{"compound": "PdNa₅Sb₂", "space_group": "R3̄m", "method": "r²SCAN", "magnetic moment per atom [Bohr magnetons per atom]": 0.00}
{"compound": "CdBaGe", "space_group": "P6̄m2", "method": "anisotropic Eliashberg theory in PBEsol", "Tc (aniso. Eliashberg) [K]": 0.4}
{"compound": "GaY₂I₂", "space_group": "P3̄m1", "method": "r²SCAN+rVV10", "magnetic moment per atom [Bohr magnetons per atom]": 0.00}
{"compound": "SnSrLi₈", "space_group": "R3̄m", "method": "the learned potential PET-MAD, at its own relaxed structure and not DFT's", "volume after relaxation with a machine learning potential [Å3/atom]": 22.85, "E_f (MLIP energies, MLIP-relaxed geometries) [eV/atom]": -0.158, "ML-potential decomposition energy (negative if stable, all structures relaxed with the same potential) [meV atom⁻¹]": 65}